First-principles data

crystal; system; theory; remark; result
w-ZnO:Ca with Ca at 25% of cation sites; (0001) film, +2% biaxial strain, one Zn36Ca12O48 SQS, lowest-barrier unconstrained switching path found, 48 f.u.; r2SCAN; not checked against measurements; switching barrier 33.2 meV per formula unit
B and Y co-doped wurtzite AlN (8.33% and 8.33% of cation sites, respectively); σ = 0, Al40B4Y4N48 SQS (one configuration), homogeneous P reversal, wurtzite → h-BN-like → inverted wurtzite; r2SCAN+rVV10; not checked against measurements; "switching barrier 273.2 meV per formula unit; energy of the reversed state relative to the start, with the dopants left in place -8.7 meV per formula unit"
wurtzite GaN with Mg on 4.17% of the cation sites and Ta on 2.08% of the cation sites; stress-free, one quasi-random Ga45Mg2TaN48 cell, lowest unconstrained path found for polarization reversal in 48 formula units; HSE06 on r2SCAN+rVV10 geometries; not checked against measurements; switching barrier 104.9 meV per formula unit
polar o-HfO2 with 6.25% of the cations replaced by La and 1.56% of the O sites left vacant as compensation; (111) epitaxial film, biaxial strain of +2%, alloy modelled by one Hf30La2O63 SQS, spatially uniform switching via a tetragonal structure; r2SCAN; "not checked against measurements; the tetragonal structure is distorted"; "switching barrier 54.1 meV per formula unit; energy of the reversed state relative to the start, with the dopants left in place 37.6 meV per formula unit; spontaneous polarization (half the charge switched along c) 39.8 μC/cm²"